{"compound": "the reaction CHCHCHCHCHO* + O* → CHCCHCHCHO* + OH* on Mo(110)", "method": "optB88-vdW//rev-vdW-DF2", "remark": "not checked against measurements", "reaction energy (each species adsorbed separately) [eV]": 0.46}
{"compound": "amorphous SiO₂ with 4.1 OH/nm²", "system": "reaction O-H* + Ti(NMe2)4 → O-Ti(NMe2)3* + HNMe2 (Ti(NMe2)4 = tetrakis(dimethylamido)titanium) at a full inhibitor layer of acetic acid (bound by AcOH + OH* → C2H3O2* + H2O; 3.4 per nm²), less one molecule per cell,, surface cell area 1.45 nm²", "method": "r2SCAN+rVV10", "remark": "not checked against measurements; one patch of a glass that a learned potential made; the separated products may be too high; the slab has a lower form", "reaction energy (from the separated reactants to the separated products) [eV]": -0.98}
{"compound": "amorphous HfO₂ with 6.7 OH/nm²", "system": "reaction [C2H5S]* + HfCl4 → Cl* + [C2H5S]HfCl3 at a full inhibitor layer of ethanethiol (bound by EtSH + OH* → C2H5S* + H2O; 3.3 per nm²), surface cell area 1.19 nm²", "method": "rev-vdW-DF2//r2SCAN+rVV10", "remark": "not checked against measurements; one patch of a glass that a learned potential made", "reaction energy (from the separated reactants to the separated products) [eV]": 0.12}
{"compound": "dissociation of adsorbed H₂O into adsorbed OH and H on F-precovered Ir(111) (13.6 F atoms per nm²)", "system": "supercell area of 1.03 nm²", "method": "r2SCAN+rVV10//rev-vdW-DF2", "remark": "not checked against measurements", "reaction energy (each species adsorbed separately) [eV]": 1.42}
{"compound": "a-La₂Si₂O₇", "system": "reaction La-O + HF → La-F + H-O of one molecule with one La-O bond, reaction at one typical 2.51 Å bond, where the attacked La has 7 O ligands and the departing O binds 1 Si and 2 La at 97° and 136° to that bond", "method": "PBE0-D3(BJ) on r2SCAN+rVV10 geometries", "remark": "the same calculation in r2SCAN+rVV10 missed its lab check on reaction energies; a learned potential made the glass; other bonds change too; the search is unsure in glasses with a metal; the molecule falls apart with no barrier", "reaction energy (from the free gas and the empty glass, negative if favourable) [eV]": -0.81}
{"compound": "reaction RuCp2* → Ru(cyclo[CCHCHCHCH])(Cp)* + H* on Al-terminated RuAl(100)", "method": "optB88-vdW//rev-vdW-DF2", "remark": "this method puts whole depositions too far uphill", "reaction energy (each species adsorbed separately) [eV]": -1.61}
{"compound": "H₂O(a) → OH(a) + H(a) on Al₃Sc(111)-Al/Sc", "method": "rev-vdW-DF2", "remark": "not checked against measurements", "reaction energy (each species adsorbed separately) [eV]": -1.19}
{"compound": "*CHNH₂ → *CNH₂ + *H over Ru(0001)", "method": "RPBE//rev-vdW-DF2", "remark": "not checked against measurements", "reaction energy (each species adsorbed separately) [eV]": -0.55}
{"compound": "amorphous Si₃N₄ surface with 4.3 NH₂ nm⁻² and 4.3 NH nm⁻²", "system": "reaction [C6H4N3]* + Hf(NMe2)4 → NMe2* + [C6H4N3]Hf(NMe2)3 (Hf(NMe2)4 = tetrakis(dimethylamido)hafnium) at a full inhibitor layer of benzotriazole (bound by benzotriazole + NH2* → C6H4N3* + NH3; 3.4 per nm²), less one molecule per cell,, surface cell area 1.16 nm²", "method": "HSE06-D3(BJ)//r2SCAN+rVV10", "remark": "not checked against measurements; its edge-sharing tetrahedra may be unusually reactive; one patch of a glass that a learned potential made; the slab has a lower form", "reaction energy (from the separated reactants to the adsorbed products) [eV]": -1.67, "reaction energy (from the separated reactants to the separated products) [eV]": -0.70}
{"compound": "otherwise clean Si(001)-2×1 with an in-plane strain of +3.0%", "system": "reaction GeH3* → GeH2* + H* (decomposition of an adsorbed fragment; the group's H moves to a surface Si atom that is two bonds from its site, and its Ge atom bonds to a surface Si atom that is bonded to its site) at the two atoms of one dimer (Si-GeH3 and Si-H), 2.51 nm² supercell", "method": "HSE06-D3(BJ)//r2SCAN+rVV10", "remark": "not checked against measurements; a bare dimer is flat rather than buckled in some state; on this stretched face a flat dimer may be lower", "reaction energy (to the product, at the best site found) [eV]": -0.84}
{"compound": "SiCl₂CH₃(a) → CH₃(a) + SiCl₂(a) on the (110) face of CsCl-prototype RuSi terminated by both Ru and Si", "method": "r2SCAN+rVV10//rev-vdW-DF2", "remark": "not checked against measurements", "reaction energy (each species adsorbed separately) [eV]": 0.93}
{"compound": "the reaction CH3Cl* → CH3* + Cl* on Si-terminated MnP-type RhSi(011) (axes b < a < c)", "method": "optB88-vdW//rev-vdW-DF2", "remark": "not checked against measurements", "reaction energy (each species adsorbed separately) [eV]": -2.00}
{"compound": "CH₃N(C)CH₂CCH* dissociation into CH₃N(C)CH₂C* and CH* on Ni(111)", "method": "optB88-vdW//rev-vdW-DF2", "remark": "not checked against measurements", "reaction energy (each species adsorbed separately) [eV]": 0.41}
{"compound": "N atom transfer from adsorbed CCN to the Si-terminated C54-TiSi₂(111) surface, leaving C2*", "method": "RPBE//rev-vdW-DF2", "remark": "not checked against measurements; the surface itself rearranges", "reaction energy (each species adsorbed separately) [eV]": -0.14}
{"compound": "a-Ta₂O₅", "system": "reaction Ta-O + H2O → Ta-OH + H-O of one molecule with one Ta-O bond, lowest obtained in a survey of bonds of the same type", "method": "PBE0-D3(BJ) on r2SCAN+rVV10 geometries", "remark": "the same calculation in r2SCAN+rVV10 missed its lab check on reaction energies; a learned potential made the glass; the search is unsure in glasses with a metal; the attacked bond doesn't fully break", "reaction energy (from the free gas and the empty glass, negative if favourable) [eV]": -1.18}
{"compound": "clean W(110)", "system": "reaction Mo(NtBu)2(NMe2)2 → Mo(NtBu)2(NMe2)* + NMe2* (Mo(NtBu)2(NMe2)2 = bis(tert-butylimido)bis(dimethylamido)molybdenum) at a full inhibitor layer of butanethiol (bound by BuSH → C4H9* + S* + ½ H2; 2.7 per nm²), surface cell area 1.48 nm²", "method": "r2SCAN+rVV10", "remark": "not checked against measurements; the inhibitors move aside, over an unknown barrier", "reaction energy (from the separated reactants to the adsorbed products) [eV]": 0.05}
{"compound": "CH₃CHCH₃(a) → CH₃CCH₃(a) + H(a) on NiSi(111)-Ni/Si", "method": "optB88-vdW//rev-vdW-DF2", "remark": "not checked against measurements", "reaction energy (each species adsorbed separately) [eV]": 0.42}
{"compound": "*CO₂ → *CO + *O over Rh(111)", "method": "rev-vdW-DF2", "remark": "not checked against measurements", "reaction energy (each species adsorbed separately) [eV]": -0.95}
{"compound": "formation of SiI₃* and iPr-amd* from SiI₃N(C(CH₃)(NCH(CH₃)₂))(CH(CH₃)₂)* on the CoSi(100) surface terminated by Co and Si atoms", "system": "iPr-amd: N,N'-diisopropylacetamidinate", "method": "RPBE//rev-vdW-DF2", "remark": "not checked against measurements; an adsorbate has partly split; a lower, chelated state may have been missed", "reaction energy (each species adsorbed separately) [eV]": -1.55}
{"compound": "ring ligand loss from adsorbed Ti(cyclo[CCHCHCHCHCH]) to give Ti* and cyclo[CCHCHCHCHCH]* on the Al termination of Al₃Ti(110)", "method": "optB88-vdW//rev-vdW-DF2", "remark": "this method puts whole depositions too far uphill", "reaction energy (each species adsorbed separately) [eV]": 1.47}
{"compound": "AlClI₃(a) → AlI₃(a) + Cl(a) on IrAl(110)-Al/Ir", "method": "r2SCAN+rVV10//rev-vdW-DF2", "remark": "this method puts whole depositions too far uphill; a bond is so stretched that an adsorbate may be little more than its pieces", "reaction energy (each species adsorbed separately) [eV]": 0.36}
{"compound": "bare TiN(100)", "system": "reaction SiMe3(NHSiMe3) → SiMe3* + NHSiMe3* (SiMe3(NHSiMe3) = hexamethyldisilazane), 1.16 nm² cell", "method": "RPBE//r2SCAN+rVV10", "remark": "not checked against measurements", "reaction energy (from the separated reactants to the adsorbed products) [eV]": 1.17}
{"compound": "otherwise clean Si(001)-2×1", "system": "reaction SiH2Cl* → SiHCl* + H* (decomposition of an adsorbed fragment; the group's H moves to a surface Si atom that is three or more bonds from its site, and its Si atom bonds to a surface Si atom that is two bonds from its site) at the two atoms of one dimer (Ge-SiH2Cl and Ge-Cl), 2.36 nm² cell", "method": "r2SCAN+rVV10", "remark": "not checked against measurements; other bonds change too", "reaction energy [eV]": -0.91}
{"compound": "the reaction Ta(C2H5)I4* → TaI4* + C2H5* on Al-terminated Al3Ta(110)", "method": "optB88-vdW//rev-vdW-DF2", "remark": "this method puts whole depositions too far uphill", "reaction energy (each species adsorbed separately) [eV]": -1.08}
{"compound": "reaction MoF6* + SiH3* → MoF5* + SiH3F* on Si-terminated hexagonal MoSi2(10-11)", "method": "RPBE//rev-vdW-DF2", "remark": "this method puts whole depositions too far uphill; the surface itself rearranges", "reaction energy (each species adsorbed separately) [eV]": -0.12}
{"compound": "elementary step MoO₂Br* → MoO₂* + Br* on β-Mo₂N(001) (Mo/N termination)", "method": "RPBE//rev-vdW-DF2", "remark": "this method puts whole depositions too far uphill", "reaction energy (each species adsorbed separately) [eV]": -0.41}
{"compound": "reaction Rh(Me-amd)(CO)2* → Rh(CO)2* + Me-amd* on Al/Rh-terminated RhAl(110)", "system": "Me-amd: N,N'-dimethylacetamidinate", "method": "rev-vdW-DF2", "remark": "this method puts whole depositions too far uphill", "reaction energy (each species adsorbed separately) [eV]": -0.73}
{"compound": "clean Cu(111)", "system": "reaction HfCl4 → HfCl3* + Cl* at a full inhibitor layer of diethyl sulfide (bound by Et2S → C4H9S* + ½ H2; 2.7 per nm²), surface cell area 1.48 nm²", "method": "r2SCAN+rVV10", "remark": "not checked against measurements; the inhibitors move aside, over an unknown barrier", "reaction energy (from the separated reactants to the adsorbed products) [eV]": -0.99}